Crystal; Symmetry; Method; Mean Bader charge on samarium atoms [e]; Mean Bader charge on hydrogen atoms [e]; Mean Bader charge on iodine atoms [e]
SmH2I; R-3m, rhombohedral; r2SCAN+rVV10; 1.85; -0.63; -0.59